Computed values

When F-covered Mo(100) at a coverage of 30.3 F atoms/nm², starting from the clean surface (surface unit cell of 0.79 nm²) is calculated with r2SCAN+rVV10 (remark: a rebuilt layer, which a real surface needn't reach; its electronic state is in doubt; r2SCAN+rVV10's magnetism here may be an artefact; this method missed its lab check on level shifts), the E_vac − EF is 6.58 eV and the work function change relative to the unmodified surface is 2.43 eV.

When an adlayer of chd on Ru(10-15) (1.35 nm² cell, chd: 1,3-cyclohexadiene) is calculated with rev-vdW-DF2 (remark: at best metastable in rev-vdW-DF2), the work function at a coverage of 2.2 per nm² is 3.89 eV and the average net Bader charge on each adsorbate at 2.2 nm^-2 is -0.39 e.

When an adlayer of atomic I on Si/Ti-terminated C54-TiSi2(131) (axes a < b < c) (1.11 nm² cell) is calculated with rev-vdW-DF2, the work function at a coverage of 6.3 per nm² is 5.05 eV, the average net Bader charge on each adsorbate at 6.3 nm^-2 is -0.37 e, the work function at a coverage of 7.2 per nm² is 5.08 eV, the average net Bader charge on each adsorbate at 7.2 nm^-2 is -0.36 e, the work function at a coverage of 8.1 per nm² is 4.92 eV and the average net Bader charge on each adsorbate at 8.1 nm^-2 is -0.35 e.

When a free-standing 0.62 nm thick (100) film of Au in Fm-3m (3 atomic layers) is calculated with r2SCAN (remark: this method missed its lab check on elements' work functions), the electron work function is 5.15 eV.

When a freestanding 0.66 nm (111) film of metallic rhodium in Fm-3m (3 atomic layers thick, top surface covered by an ordered hydrogen overlayer at 8 atoms nm⁻²) is calculated with r2SCAN (remark: this method missed its lab check on elements' work functions; magnetic here, unlike the bulk, perhaps spuriously), the average work function of the top and bottom surfaces is 5.16 eV.

When S-covered Al(111) at a coverage of 7.3 S atoms/nm², starting from the clean surface (surface unit cell of 0.83 nm²) is calculated with r2SCAN+rVV10 (remark: a rebuilt layer, which a real surface needn't reach; this method missed its lab check on level shifts), the E_vac − EF is 4.92 eV and the work function change relative to the unmodified surface is 0.73 eV.

We ran RPBE on rescaled r2SCAN geometries on a freestanding 3 nm (101) film of copper dialuminide in I4/mcm (48 atomic layers thick, Al surface and Cu subsurface layers on each side, 0.34 Å apart before relaxation) (remark: this method missed its lab check on elements' work functions) and found that its electron work function is 4.42 eV.

When adsorbed NH on the N/Ti-terminated (100) surface of TiN (1.07 nm² surface supercell) is calculated with rev-vdW-DF2 (remark: lies above a mixture of thinner and denser layers in rev-vdW-DF2), the work function at a coverage of 5.6 per nm² is 4.72 eV and the average net Bader charge on each adsorbate at 5.6 nm^-2 is -0.74 e.

We ran PBEsol on rescaled r2SCAN geometries on a freestanding 0.68 nm (110) film of iridium in Fm-3m (5 atomic layers thick, top surface covered by an ordered chlorine overlayer at 9.5 atoms nm⁻²) (remark: this method missed its lab check on elements' work functions) and found that its average work function of the top and bottom surfaces is 5.48 eV.

When Si-terminated NbSi2(10-12) with an adlayer of N(CH3)2 (1.53 nm² surface supercell) is calculated with rev-vdW-DF2 (remark: the surface itself rearranges; a forced packing, past saturation), the work function at a coverage of 6.5 per nm² is 2.85 eV, the average net Bader charge on each adsorbate at 6.5 nm^-2 is -0.79 e, the work function at a coverage of 7.2 per nm² is 2.91 eV and the average net Bader charge on each adsorbate at 7.2 nm^-2 is -0.77 e.

We ran r2SCAN on an unsupported nanowire of diameter 0.58 nm with its axis along [010], made of rhodium monosilicide in Pnma (6 atoms per unit cell, composition Rh3Si3) (remark: this method missed its lab check on elements' work functions) and found that its electron work function is 4.27 eV.

We ran RPBE on rescaled r2SCAN geometries on a freestanding 0.76 nm (110) film of copper in Fm-3m (6 atomic layers thick, top surface covered by an ordered nitrogen overlayer at 5.5 atoms nm⁻²) (remark: this method missed its lab check on elements' work functions) and found that its average work function of the top and bottom surfaces is 4.38 eV.

When RuAl(110) + 23.9 F/nm² (adsorbed on the bare surface) (surface unit cell of 1.00 nm²) is calculated with RPBE//r2SCAN+rVV10 (remark: a rebuilt layer, which a real surface needn't reach; r2SCAN+rVV10 missed its lab check on level shifts; r2SCAN+rVV10's magnetism here may be an artefact), the E_vac − EF is 6.14 eV and the work function change relative to the unmodified surface is 1.56 eV.

When NiAl(110) with a mixed Al/Ni surface termination, covered by an acac adlayer (1.64 nm² cell, acac: acetylacetonate) is calculated with rev-vdW-DF2, the work function at a coverage of 2.4 per nm² is 3.18 eV, the average net Bader charge on each adsorbate at 2.4 nm^-2 is -1.01 e, the work function at a coverage of 3.0 per nm² is 2.95 eV, the average net Bader charge on each adsorbate at 3.0 nm^-2 is -1.02 e, the work function at a coverage of 3.7 per nm² is 2.66 eV and the average net Bader charge on each adsorbate at 3.7 nm^-2 is -1.09 e.

We ran rev-vdW-DF2 on Si-terminated TaSi2(10-12) with an adlayer of CN (1.53 nm² surface supercell) and found that its work function at a coverage of 0.7 per nm² is 4.93 eV, its average net Bader charge on each adsorbate at 0.7 nm^-2 is -1.49 e, its work function at a coverage of 2.6 per nm² is 4.98 eV, its average net Bader charge on each adsorbate at 2.6 nm^-2 is -2.02 e, its work function at a coverage of 3.9 per nm² is 5.05 eV and its average net Bader charge on each adsorbate at 3.9 nm^-2 is -2.10 e.

We ran rev-vdW-DF2 on Al* on Al/Co-terminated CoAl(110) (0.91 nm² surface supercell) and found that its work function at a coverage of 1.1 per nm² is 4.62 eV, its average net Bader charge on each adsorbate at 1.1 nm^-2 is 0.82 e, its work function at a coverage of 4.4 per nm² is 4.44 eV, its average net Bader charge on each adsorbate at 4.4 nm^-2 is 0.72 e, its work function at a coverage of 6.6 per nm² is 4.49 eV and its average net Bader charge on each adsorbate at 6.6 nm^-2 is 0.69 e.

When an adlayer of SiH3 on Co/Si-terminated CoSi2(110) (1.21 nm² cell) is calculated with rev-vdW-DF2, the work function at a coverage of 9.9 per nm² is 4.50 eV and the average net Bader charge on each adsorbate at 9.9 nm^-2 is -0.08 e.

When a freestanding 2.2 nm (111) film of cobalt metal in Fm-3m (11 ML thick) is calculated with PBEsol (remark: this method missed its lab check on elements' work functions), the electron work function is 5.18 eV.

We ran r2SCAN+rVV10 on epitaxial Re strained to the in-plane lattice of Pt(110) (1 ML coverage) (remark: the program warned about an electronic state; the slab's magnetism may be an artefact) and found that its work function, φ is 4.53 eV, its minimum first-layer–substrate Pt distance is 2.56 Å, its atoms-in-molecules (AIM) charge per atom of the first layer is 0.54 e, its size of the outermost atomic layer's Hirshfeld spin moment, per atom is 0.64 μ_B and its top-layer d-band center, εd − EF is -1.17 eV.

We ran rev-vdW-DF2 on a layer of atomic carbon adsorbed on the silicon-terminated (10-11) face of hexagonal MoSi2 (1.07 nm² surface supercell) and found that its work function at a coverage of 0.9 per nm² is 4.88 eV and its average net Bader charge on each adsorbate at 0.9 nm^-2 is -2.34 e.

When S-covered Ni(100) at a coverage of 1.0 S atoms/nm², starting from the clean surface (surface unit cell of 0.96 nm²) is calculated with rev-vdW-DF2//r2SCAN+rVV10 (remark: r2SCAN+rVV10 missed its lab check on level shifts), the E_vac − EF is 5.26 eV and the work function change relative to the unmodified surface is 0.06 eV.

When an unsupported nanowire of diameter 1.01 nm with its axis along [100], made of platinum in Fm-3m (21 atoms per unit cell) is calculated with r2SCAN on rescaled PBEsol geometries (remark: this method missed its lab check on elements' work functions), the electron work function is 5.29 eV.

We ran rev-vdW-DF2 on Mo/N-terminated β-Mo2N(001) with an adsorbed layer of CH (1.08 nm² surface supercell) (remark: the surface itself rearranges) and found that its work function at a coverage of 13.0 per nm² is 3.77 eV and its average net Bader charge on each adsorbate at 13.0 nm^-2 is -0.44 e.

We ran RPBE//r2SCAN+rVV10 on initially bare W(110), after adsorbing 3.5 O per nm² (0.85 nm² cell) (remark: r2SCAN+rVV10 missed its lab check on level shifts) and found that its E_vac − EF is 4.58 eV and its work function change relative to the unmodified surface is -0.07 eV.